DFT results

compound & case & functional & remark & Bader charge of the attacked Al [e] & Bader charge of the leaving O [e] & Bader charge of the molecule's Cl [e] & Bader charge of the transferred H [e] \\
\hline
a-LaAlO₃ & reaction Al-O + HCl → Al-Cl + H-O of one molecule with one Al-O bond, at one 1.76 Å bond picked as typical, with the attacked Al bonded to 4 O, and the leaving O to 2 Al and 1 La at angles of 120° and 134° to the bond, in the product & r²SCAN+rVV10 & a learned potential made the glass; other bonds change too; the molecule falls apart with no barrier; the attacked bond doesn't fully break & 2.47 & -1.51 & -0.82 & 0.64 \\